Crystal	Symmetry	Functional	Volume [Å³ per atom]
Ag2SnTe3	Imm2, orthorhombic	r2SCAN	33.6
La4Te3I2	P-3m1, trigonal	vdW-DF3-opt2	35.9
Li2ZnIn2S5	P-1	r2SCAN+rVV10	17.9
HgSi2O5	C2, monoclinic	r2SCANh	15.9